Simulation summary

SnS₂ (tin disulfide) (space group I4̄2d) was studied in GW (G0W0@PBE), where its calculated smallest valence-to-conduction band gap at the same k-point equals 2.945 eV. Experiment gives SnS2 (CdI2 type, P-3m1) a smallest direct gap of 2.88 eV (single crystal, forbidden direct transitions, optical absorption).
PtSnS (space group P213) (+1.12% shear strain between [110] and [001]) was studied in HSE06@PBE, where its calculated smallest valence-to-conduction band gap at the same k-point equals 1.255 eV.
A freestanding sheet of PtAsF (uniaxially strained in-plane by +0.75%, normal to a shortest lattice vector) was studied in DFT (PBEsol), where its calculated smallest valence-to-conduction band gap at the same k-point equals 2.044 eV.
Within HSE06@PBE, molybdomenite (lead selenite) ((001)-plane biaxial strain: +0.8%) is found to have a calculated smallest valence-to-conduction band gap at the same k-point of 3.879 eV. Experimentally, unstrained PbSeO3 (P21/m) has a band gap of 3.17 eV.
Within MS2, Mg2PbSe2S (space group Cmc21) is found to have a calculated smallest valence-to-conduction band gap at the same k-point of 2.606 eV.
Ga2Al2Sb3As (space group Fmm2) was studied in HSE06@PBE, where its calculated smallest valence-to-conduction band gap at the same k-point equals 1.155 eV.
Within RPBE, Li₄C₂PN₃ (space group Amm2) (uniaxial strain ∥ [001]: +2.4%, transverse dimensions constant) is found to have a calculated smallest valence-to-conduction band gap at the same k-point of 2.573 eV.
SnZrO₄ (space group Cmmm) ((010)-plane biaxial strain: -1%) was studied in DFT (PBE), where its calculated smallest valence-to-conduction band gap at the same k-point equals 2.390 eV.
Al₂PAs (space group P4̄m2) was studied in HSE06@PBE, where its calculated smallest valence-to-conduction band gap at the same k-point equals 2.110 eV.
Within hybrid DFT (HSE06), Pb₂ZrTiO₆ (PZT 50/50) (space group Pmm2) ((010)-plane biaxial strain: +0.5%) is found to have a calculated smallest valence-to-conduction band gap at the same k-point of 3.623 eV.
A sheet of InGaSe2 was studied in LAK, where its calculated smallest valence-to-conduction band gap at the same k-point equals 2.575 eV.
Within PBE0@PBE, Hf₂LaKO₆ (space group P4/mmm) is found to have a calculated smallest valence-to-conduction band gap at the same k-point of 6.160 eV.
Sn₂Pb₃S₂Se₃ (space group R3m) was studied in PBE0 (remark: doubtful: the step to a band edge, which was taken from another method's bands, may not hold here), where its calculated smallest valence-to-conduction band gap at the same k-point equals 0.585 eV.
CaBaF₂Cl₂ (space group P4mm) (-1.6% [001] uniaxial strain) was studied in PW91, where its calculated smallest valence-to-conduction band gap at the same k-point equals 5.052 eV.
BiSbO₄ (bismuth antimonate) (space group Cmmm) was studied in GW (G0W0@PBE), where its calculated smallest valence-to-conduction band gap at the same k-point equals 3.047 eV.
Within HSE06@PBE, Ga2Al2GeO8 (space group C2/m) (+1% uniaxial strain along [010]) is found to have a calculated smallest valence-to-conduction band gap at the same k-point of 4.867 eV.
Within DFT (PBEsol), MgHf2O5 (space group Cmcm) is found to have a calculated smallest valence-to-conduction band gap at the same k-point of 4.841 eV.
SnNb₂O₆ (space group P3̄m1) was studied in DFT (PBE), where its calculated smallest valence-to-conduction band gap at the same k-point equals 1.347 eV.
Within DFT (r2SCAN), TiSi₃O₈ (space group R3m) is found to have a calculated smallest valence-to-conduction band gap at the same k-point of 4.831 eV.
Within DFT (PBEsol), CdTe (cadmium telluride) ((110)-plane biaxial strain: +1%, cell clamped out of plane) is found to have a calculated smallest valence-to-conduction band gap at the same k-point of 0.555 eV. In the lab, unstrained CdTe (F-43m) shows a band gap of 1.56 eV (0 K).
LaLuO₃ (lanthanum lutetium oxide) (space group P3m1) was studied in LDA (VWN), where its calculated smallest valence-to-conduction band gap at the same k-point equals 4.248 eV. Experiment gives LaLuO3 (perovskite, Pnma) an optical gap of 5.6 eV.
Zn₂Na₂SiSe (space group P4mm) was studied in DFT (LDA), where its calculated smallest valence-to-conduction band gap at the same k-point equals 0.319 eV.
AlBiLa₂O₆ (space group C2/m) was studied in DFT (PBE), where its calculated smallest valence-to-conduction band gap at the same k-point equals 3.013 eV.
Within mBJ, Sb₂S₃ (antimony sulfide) (space group R3̄m) ((0001)-plane biaxial strain: -0.5%) is found to have a calculated smallest valence-to-conduction band gap at the same k-point of 0.690 eV. Measurements on unstrained Sb2S3 (Pnma) find a smallest direct gap of 1.72 eV (single crystal, direct, optical absorption).